Simulation summary

According to HSE06, the (100) surface of CaCo2B2N in I4/mmm (5.1 Å film) has an electronic density of states near the Fermi level (within about 0.2 eV) of 0.206 states/eV per atom, a degree of spin polarisation around EF of 45.58 % and a largest local magnetic moment (spin contribution) of 1.787 μB.
At the LDA level, a (010) film of MgIn3Sn2 (about 14 Å thick (on the ordered crystal's own axes), with Ge for the outermost Sn) (remark: doubtful) shows an electronic density of states near the Fermi level (within about 0.2 eV) of 0.459 states/eV per atom.
According to r2SCAN, InAuSb2 in P3m1, #156 has an electronic density of states near the Fermi level (within about 0.2 eV) of 0.541 states/eV per atom and a mean Fermi speed of 6.417 10⁵ m/s.
At the HSE06 level, a (11-20)-oriented film of LaCrAs2 (~8 Å thick, indexed on the ordered crystal's axes) shows an electronic density of states near the Fermi level (within about 0.2 eV) of 0.201 states/eV per atom, a degree of spin polarisation around EF of 50.48 % and a largest local magnetic moment (spin contribution) of 3.271 μB.